First-principles data

Compound	Space group	Case	Theory	Remark	Result
amorphous InGaO_x (In/Ga = 1/1)	-	Ga atom (neighbours O at 1.82, 1.88, 1.94, 2.00 and 2.01 Å; nearest metal Ga at 2.99 Å; 2.38 Å from the defect) at interstitial H (charge +1; as a hydroxyl; nearest metals Ga at 2.4 Å, Ga at 2.5 Å, In at 2.5 Å, In at 2.6 Å and Ga at 3.1 Å)	LAK on r2SCAN geometries	such values missed their lab check; a learned potential made the glass	⁷¹Ga quadrupolar coupling constant C_Q -17.8 MHz; η$_{Q}$ 0.47
CF$_{3}$⁻ formation from Se(CF$_{3}$)Cl by gas-phase DEA with loss of neutral SeCl	-	-	r2SCAN-D4//ωB97X-D3(BJ)	not checked against measurements	0 K thermochemical threshold energy 0.86 eV
isolated Ag atom on defective free-standing ML 1H-MoS$_{2}$ (one V_S, upper S sublayer)	-	-	HSE06+rVV10 on r2SCAN+rVV10 geometries	not checked against measurements	through-sheet diffusion barrier from above, starting at the landing site 6.00 eV; penetration barrier from below, relative to the landing site 4.63 eV
H$_{2}$O(ads) → OH(ads) + H(ads) on hexagonal MoSi$_{2}$(10$\bar{1}$1) (Si termination)	-	-	rev-vdW-DF2	-	length of the breaking O-H bond in the transition state 1.33 angstrom; magnitude of the TS imaginary frequency with the slab atoms held fixed 1269 cm⁻¹; transition-state net Bader charge of the adsorbate -0.52 e; ZPE correction to the forward barrier -0.16 eV
the gas-phase dissociative electron attachment e⁻ + CHF2CF2 → CHF2CF + F⁻	-	parent molecule: 1,1,2,2-tetrafluoroethyl radical	B2GP-PLYP-D3(BJ)//ωB97X-D3(BJ)	not checked against measurements	0 K thermochemical threshold energy 1.47 eV
polar orthorhombic (Pca21) Hf0.5Zr0.5O2 with S on 3.12% of the anion sites	-	relaxed lattice parameters and positions (zero stress), one Hf$_{16}$Zr$_{16}$O$_{62}$S$_{2}$ SQS, no configurational averaging	r2SCAN+rVV10	not checked against measurements	Hill average of the bulk modulus, K$_{H}$ 211 GPa; G$_{H}$ 106 GPa
freestanding ($\bar{1}$11)-oriented monoclinic Hf$_{0.5}$Zr$_{0.5}$O$_{2}$ (P21/c) thin film with a thickness of 5 cation layers	-	clean slab, Hf planes alternating with Zr planes, in-plane lattice optimized, areas referred to the as-cut slab	r2SCAN+rVV10	not checked against measurements	eff. coordination no., cation layer 1 from the surface, avg. of both faces 5.9; eff. coordination no., cation layer 2 from the surface, avg. of both faces 6.8; eff. coordination no., cation layer 3 from the surface, avg. of both faces 6.8
splitting of surface-bound Mo(NH$_{3}$)Br into surface-bound Mo(NH$_{3}$) and one bromine adatom on the (001) face of beta-Mo$_{2}$N terminated by molybdenum and nitrogen	-	-	optB88-vdW//rev-vdW-DF2	the same calculation in rev-vdW-DF2 missed its lab check	E$_{TS}$ − E$_{IS}$, with the adsorbed reactant as initial state 0.13 eV
InGaZnO$_{4}$ (amorphous, quench rate = 3 K/ps)	-	O atom (bonded to 3 In and 1 Ga; 3.34 Å from the defect) at interstitial H (charge +1; as a hydroxyl; nearest metals Zn at 2.4 Å, Zn at 2.5 Å, In at 2.6 Å, In at 2.8 Å and Ga at 3.3 Å)	LAK on r2SCAN geometries	such values missed their lab check; a learned potential made the glass	nuclear quadrupole coupling constant C_Q of ¹⁷O 2.75 MHz
niobium monoarsenide	I4$_{1}$md	free-standing (001) slab, 2.36 nm thick,, thickness: 16 atomic layers, surfaces: nonequivalent, top termination: Nb	RPBE on rescaled r2SCAN geometries	not checked against measurements	energy per atom relative to the bulk crystal at 0 K 0.163 eV/atom; energy relative to bulk, normalised to the nominal surface area (T = 0 K) 1.71 J/m²
α-quartz SiO2	P3221	vacancy of Si, net spin 0 μB at charge 0 and 1 μB at charge -1, in a metastable form at charge 0	DD-r2SCAN	may be a broken-symmetry spin state; one charge is never the lowest (negative U); other motions may carry the capture; one vibration describes it poorly; the carrier changes its orbital on the way; such barriers missed their lab check, and real ones can be far lower	Marcus activation energy for electron capture by the defect in charge state 0 1.31 eV
monoclinic gallium sesquioxide	-	Ni on the Ga site, charge 0, spin 1/2, on the Ga site with 6 O at a mean 2.00 Å, about C1 symmetry, nucleus: O with 2 Ga at 1.81 to 1.90 Å and 1 Ni at 2.03 Å, 2.03 Å from the atom with the most spin	HSE06	-	smallest-magnitude principal value of the ¹⁷O hyperfine tensor -49.0 MHz; intermediate-magnitude principal value of the ¹⁷O hyperfine tensor -49.1 MHz; ¹⁷O HFC principal value A$_{ii}$ (greatest in magnitude) -97.1 MHz; core spin-polarisation contribution to A$_{iso}$(¹⁷O) 12.3 MHz
gaseous [AgBr]2	-	-	PBE0-D3(BJ)	-	dipole moment μ 0.00 D; HOMO level -7.30 eV; theoretical energy difference between the LUMO and the HOMO 4.86 eV; ZPE 4.5 kJ mol⁻¹; entropy at 298 K and standard pressure 374 J/(mol K); harmonic wavenumber of the strongest infrared band 192 cm⁻¹
Hf$_{2}$Ca$_{3}$O$_{7}$	Cmc2$_{1}$	-	PBEsol	this method missed its lab check	theoretical bandgap 4.46 eV
non-crystalline Al$_{2}$O$_{3}$ with 7.2 surface OH groups per square nanometer	-	reaction O-H* + MoCl5 → O-MoCl4* + HCl at a full inhibitor layer of hexanethiol (bound by HexSH + OH* → C6H13S* + H2O; 4.5 per nm²), lateral cell area 1.11 nm², under 10 Pa of gas	transition-state theory on rev-vdW-DF2//r2SCAN+rVV10	not checked against measurements; from a constrained structure, not a true saddle; one patch of a glass that a learned potential made; the slab has a lower form; with estimated vibrations	log10 of the net rate per site in s⁻¹ at 250 °C, for this reaction in the absence of competing ones -19.7; log10 of the net rate per site in s⁻¹ at 400 °C, for this reaction in the absence of competing ones -15.8; log10 of the net rate per site in s⁻¹ at 550 °C, for this reaction in the absence of competing ones -13.4
P at the (11-21)[1-100] symmetric tilt grain boundary in hcp Ru	-	one solute atom per 0.84 nm²	r2SCAN	only its sign was checked against measurements; the host has moments that may be an artifact	change in ideal work of separation per segregant atom, Rice-Wang thermodynamic model, segregant at its most favourable site on either fracture surface (negative if embrittling) -2.23 eV; areal change in separation energy caused by the solute, for the most favorable site on either fracture surface -0.43 J/m²
gaseous SiFBrI⁺	-	cation of: bromofluoroiodosilyl radical	ωB97M-V//ωB97X-D3(BJ)	-	2S+1 (ground state) 1
aqueous complexation equilibrium SbCl$_{2}$(OH)$_{2}$⁻ + H⁺ + Cl⁻ = SbCl$_{3}$(OH)⁻ + H$_{2}$O	-	-	ωB97M-V/SMD//B3LYP-D4 with 12 explicit outer waters	not checked against measurements, and ωB97M-V/SMD's mean absolute error on binding constants is 1.8 log units	logarithm of the equilibrium constant (log_10 K) at 25 °C 0.9; ΔG° of reaction at 25 °C -5.2 kJ mol⁻¹
IrLi	P$\bar{6}$m2	-	PBEsol	not checked against measurements	dimensionless electron–phonon coupling λ$_{el}$-ph 0.328; electron–phonon transport coupling parameter λ$_{tr}$ for current along a 0.491; transport electron-phonon coupling strength λ$_{tr}$ for current along c 0.395; logarithmically averaged phonon energy ħω_log 14.5 meV
amorphous InGaZnO_x (In/Ga/Zn molar ratio 2/1/2)	-	In atom (bonded to 6 O at 2.09 to 2.63 Å), quenched sample no. 2, free of defects	LAK on r2SCAN geometries	such values missed their lab check, which had only other elements; a learned potential made the glass	¹¹⁵In quadrupolar coupling constant C_Q -269 MHz
H-covered GaN(0001) with a 2×2 N-adatom reconstruction	-	neutral Mg atom on Ga's site, 1.05 nm² supercell	r2SCAN+rVV10	includes a rearrangement of the surface; the polar slab has an unscreened field	mean length of the Mg atom's bonds to the host (in the top atomic layer (a covered site)) 1.96 Å
monoclinic HfO2	P21/c	vanadium (V, which isn't a vacancy) on Hf's site, net spin 2 μB at charge -1 and 3 μB at charge -2	HISS	the host also self-traps holes; such values missed their lab check	vertical emission energy for radiative capture of a hole by the defect in charge state -2 3.93 eV; vertical optical transition energy for hole ionization at q = -1 6.32 eV
Mo(110) (clean surface)	-	C atom (bonded to 3 H and S) of intact adsorbed MeSO3H, coverage 0.89 × 10¹⁴ cm⁻²	r2SCAN on r2SCAN+rVV10 geometries	at best metastable, as a reacted form is lower; the hole is probably overscreened in this small cell; a charge-transfer final state, so the main line may lie higher	Bader charge of C with the core hole (hole charge included) -1.20 e; adsorbate's uptake of Bader electrons in response to core ionisation (overstates the charge transfer) 0.64
isolated neutral Ti–Hg atom pair	-	ΔE = E$_{pair}$ − ΣE_atom, lowest electronic state identified	scalar-relativistic Hartree-Fock	not checked against measurements	interatomic potential energy U(r) at r = 0.7 Å 744.6 eV; interatomic potential energy U(r) at r = 0.8 Å 441.0 eV; interatomic potential energy U(r) at r = 0.9 Å 272.7 eV; interatomic potential energy U(r) at r = 1 Å 174.8 eV; interatomic potential energy U(r) at r = 1.1 Å 114.9 eV; interatomic potential energy U(r) at r = 1.2 Å 77.20 eV